First-principles data

Task: estimate the r2SCAN+rVV10 result for Ca3AsBr3 (Pm-3m).
Answer: highest phonon frequency 262 cm-1, highest longitudinal phonon frequency at gamma 259 cm-1, mean phonon frequency 133 cm-1, Debye temperature of the mean phonon frequency 256 K, widest phonon gap 0 cm-1 and zero point energy 24.8 meV/atom

Task: estimate the r2SCAN result for cervantite (antimony tetroxide).
Answer: highest phonon frequency 819 cm-1, highest longitudinal phonon frequency at gamma 814 cm-1, mean phonon frequency 362 cm-1, Debye temperature of the mean phonon frequency 695 K, widest phonon gap 17 cm-1 and zero point energy 67.3 meV/atom

Task: estimate the r2SCAN+rVV10 result for Ba<sub>2</sub>AuAs (Fm-3m, No. 225).
Answer: highest phonon frequency 149 cm-1, highest longitudinal phonon frequency at gamma 149 cm-1, mean phonon frequency 77 cm-1, Debye temperature of the mean phonon frequency 147 K, widest phonon gap 0 cm-1 and zero point energy 14.3 meV/atom

Task: estimate the r2SCAN result for Bi<sub>7</sub>O<sub>5</sub>F<sub>11</sub> (C2, No. 5).
Answer: highest phonon frequency 617 cm-1, highest longitudinal phonon frequency at gamma 617 cm-1, mean phonon frequency 227 cm-1, Debye temperature of the mean phonon frequency 435 K, widest phonon gap 24 cm-1 and zero point energy 42.2 meV/atom

Q: What does r2SCAN give for MgAu2F8 (P21/c)?
A: The highest phonon frequency is 660 cm-1, the highest longitudinal phonon frequency at gamma is 660 cm-1, the mean phonon frequency is 290 cm-1, the Debye temperature of the mean phonon frequency is 555 K, the widest phonon gap is 114 cm-1 and the zero point energy is 53.8 meV/atom.

Q: What does r2SCAN give for Gd11Y5O24 (C2)?
A: The highest phonon frequency is 587 cm-1, the highest longitudinal phonon frequency at gamma is 581 cm-1, the mean phonon frequency is 297 cm-1, the Debye temperature of the mean phonon frequency is 570 K, the widest phonon gap is 40 cm-1 and the zero point energy is 55.3 meV/atom.

Task: estimate the r2SCAN result for hexagonal terbium trihydride (remark: has imaginary modes; may be too low, without LO-TO splitting).
Answer: highest phonon frequency 1419 cm-1

Task: estimate the r2SCAN+rVV10 result for YBiS<sub>3</sub> (P2<sub>1</sub>/m, No. 11).
Answer: highest phonon frequency 319 cm-1, highest longitudinal phonon frequency at gamma 319 cm-1, mean phonon frequency 176 cm-1, Debye temperature of the mean phonon frequency 337 K, widest phonon gap 12 cm-1 and zero point energy 32.6 meV/atom

Q: What does r2SCAN+rVV10 give for YB (Cmcm, No. 63)?
A: The highest phonon frequency is 984 cm-1, the mean phonon frequency is 336 cm-1, the Debye temperature of the mean phonon frequency is 645 K, the widest phonon gap is 115 cm-1, the zero point energy is 62.5 meV/atom and the isochoric specific heat at 298 K is 0.391 J/(g K).

Q: What does r2SCAN give for monazite-type yttrium phosphate?
A: The highest phonon frequency is 1187 cm-1, the highest longitudinal phonon frequency at gamma is 1187 cm-1, the mean phonon frequency is 482 cm-1, the Debye temperature of the mean phonon frequency is 925 K, the widest phonon gap is 303 cm-1 and the zero point energy is 89.7 meV/atom.

Q: What does r2SCAN give for CaCu3Ti4O12 (Im-3)?
A: The highest phonon frequency is 763 cm-1, the mean phonon frequency is 356 cm-1, the Debye temperature of the mean phonon frequency is 682 K, the widest phonon gap is 109 cm-1, the zero point energy is 66.2 meV/atom and the isochoric specific heat at 298 K is 0.626 J/(g K).

Q: What does r2SCAN give for MnZrS3 (P21/m)?
A: The highest phonon frequency is 381 cm-1, the highest longitudinal phonon frequency at gamma is 374 cm-1, the mean phonon frequency is 213 cm-1, the Debye temperature of the mean phonon frequency is 408 K, the widest phonon gap is 0 cm-1 and the zero point energy is 39.5 meV/atom.

Q: What does r2SCAN+U give for bilayer nickelate La326 (remark: may be too low, without LO-TO splitting)?
A: The highest phonon frequency is 601 cm-1.

Q: What does r2SCAN give for RbEu3F10 (Fm-3m)?
A: The highest phonon frequency is 513 cm-1, the highest longitudinal phonon frequency at gamma is 513 cm-1, the mean phonon frequency is 223 cm-1, the Debye temperature of the mean phonon frequency is 427 K, the widest phonon gap is 61 cm-1 and the zero point energy is 41.4 meV/atom.

Q: What does r2SCAN give for L12 FeNi3 (Pm-3m)?
A: The highest phonon frequency is 308 cm-1, the mean phonon frequency is 212 cm-1, the Debye temperature of the mean phonon frequency is 407 K, the widest phonon gap is 0 cm-1, the zero point energy is 39.4 meV/atom and the isochoric specific heat at 298 K is 0.393 J/(g K).
In experiments on FeNi3 (phase not stated), the Debye temperature is 400 K (calorimetric, approximate value, specific heat).

Task: estimate the r2SCAN+U result for Sr<sub>6</sub>NiRu<sub>2</sub>O<sub>12</sub> (C2/m, No. 12).
Answer: highest phonon frequency 789 cm-1, highest longitudinal phonon frequency at gamma 789 cm-1, mean phonon frequency 296 cm-1, Debye temperature of the mean phonon frequency 569 K, widest phonon gap 18 cm-1 and zero point energy 55.1 meV/atom